Calculated properties

Within HSE, Oᵢ⁰ in Y₃PtAl₃Ge₂ (space group P-62m, #189) (27-atom cell, from the pure elements) (remark: doubtful: it includes the strain energy of another functional's geometry) is found to have an E_form of -2.89 eV.